1. GaN:Mg,Ti (16.7 and 16.7 cat%, respectively), layered hexagonal structure with the layers fixed flat, clamped to the wurtzite phase's (0001) plane at 0% biaxial strain, one quasi-random Ga32Mg8Ti8N48 cell: HSE06 on r2SCAN+rVV10 geometries (remark: this method missed its lab check) calculated bandgap (counting any defect levels) 2.19 eV
2. orthorhombic antipolar ZrO₂ (space group No. 61, Pbca) containing lanthanum on 6.25% and niobium on 6.25% of its cation sites, clamped to the polar phase's (001) plane at -2% biaxial strain, in its own lowest orientation, one quasi-random Zr28La2Nb2O64 cell: GGA-PBEsol (remark: not checked against measurements) calculated bandgap (counting any defect levels) 3.04 eV
3. polar orthorhombic Hf₀.₅Zr₀.₅O₂ (space group 29) with cation-site Cr at 18.8% and compensating O vacancies on 4.69% of the O sublattice, stress-free, one quasi-random Hf13Zr13Cr6O61 cell: HSE06 on r2SCAN+rVV10 geometries (remark: not checked against measurements) calculated bandgap (counting any defect levels) 3.89 eV
4. antipolar orthorhombic (Pbca) ZrO2 with Sc on 6.25% of the cation sites and Mo on 3.12% of the cation sites, stress-free, one quasi-random Zr29Sc2MoO64 cell: r²SCAN (remark: not checked against measurements) calculated bandgap (counting any defect levels) 2.27 eV
5. Mg- and W-codoped o-HfO₂ (Pca2₁), Mg at 3.12% and W at 3.12% of the cation sublattice, stress-free, one quasi-random Hf30MgWO64 cell, uniform polarization reversal with oxygen crossing the cation planes, through Pbcm: HSE06 on r2SCAN+rVV10 geometries calculated bandgap (at the transition state) 3.72 eV
6. polar orthorhombic (Pca21) ZrO2 with Zn on 3.12% of the cation sites and compensating vacancies on 1.56% of the O sites, (111) film at 0% biaxial strain, one quasi-random Zr31ZnO63 cell, uniform polarization reversal with oxygen crossing the cation planes, through Pbcm: HSE06 on r2SCAN+rVV10 geometries calculated bandgap (at the transition state) 4.82 eV
7. monolayer SnSe2 on a polar monolayer of α-In2Se3-type Ga2Se3, 1×1 on 1×1 cells, the polar layer strained to fit, the polar layer's dipole towards SnSe2, which lies on its fourfold side: r2SCAN+rVV10 (remark: not checked against measurements; rough, as the gap is nearly or fully closed) calculated bandgap 0.06 eV
8. Ca-doped zincblende AlN (6.25% cation substitution) with charge-compensating vacancies on 2.08% of the N sites, stress-free, one quasi-random Al45Ca3N47 cell: HSE06 on r2SCAN+rVV10 geometries (remark: this method missed its lab check) calculated bandgap (counting any defect levels) 1.59 eV
9. Ho:HfO₂ in the non-polar Pbcn phase, with Ho on 6.25% of cation sites and compensating V_O on 1.56% of O sites, stress-free, one quasi-random Hf30Ho2O63 cell: r²SCAN (remark: not checked against measurements; 4f levels left out) calculated bandgap (counting any defect levels) 3.91 eV
10. polar orthorhombic (Pca21) HfO2 with Y on 6.25% of the cation sites and Ta on 6.25% of the cation sites, clamped to the polar phase's (001) plane at -2% biaxial strain, in its own lowest orientation, one quasi-random Hf28Y2Ta2O64 cell: GGA-PBEsol (remark: not checked against measurements) calculated bandgap (counting any defect levels) 3.72 eV
11. ZrO₂ (polar orthorhombic, No. 29) doped with Y on 6.25% of cation sites and H on 3.12% of anion sites, stress-free, one quasi-random Zr30Y2O62H2 cell, lowest unconstrained path found for polarization reversal in 32 formula units: HSE06 on r2SCAN+rVV10 geometries calculated bandgap (at the transition state) 5.58 eV
12. polar orthorhombic ZrO₂ (space group 29) with cation-site Gd at 12.5% and compensating O vacancies on 3.12% of the O sublattice, (111) film at 0% biaxial strain, one quasi-random Zr28Gd4O62 cell: r²SCAN (remark: not checked against measurements; a more distorted form of the stress-free polar phase is lower; 4f levels left out) calculated bandgap (counting any defect levels) 3.97 eV
13. Al₀.₇₅Sc₀.₂₅N:Zn,Si (4.17 and 4.17 cat%, respectively), layered hexagonal structure with the layers fixed flat, stress-free, one quasi-random Al32Sc12Si2Zn2N48 cell: r2SCAN+rVV10 (remark: the same calculation in HSE06 missed its lab check) calculated bandgap (counting any defect levels) 2.33 eV
14. Be+Hf co-substituted AlN in the zinc blende structure (cation site fractions: Be 25%, Hf 25%), stress-free, one quasi-random Al24Be12Hf12N48 cell: HSE06 on r2SCAN+rVV10 geometries (remark: this method missed its lab check) calculated bandgap (counting any defect levels) 2.96 eV
15. Li and Al co-doped wurtzite ZnO (8.33% and 8.33% of cation sites, respectively), stress-free, one quasi-random Zn40Li4Al4O48 cell: HSE06 on r2SCAN+rVV10 geometries (remark: this method missed its lab check) calculated bandgap (counting any defect levels) 2.57 eV
16. polar orthorhombic HfO₂ with Sn substituting for 6.25% of the cations, (001) film at +2% biaxial strain, one quasi-random Hf30Sn2O64 cell, lowest unconstrained path found for polarization reversal in 32 formula units: HSE06 on r2SCAN+rVV10 geometries calculated bandgap (at the transition state) 5.75 eV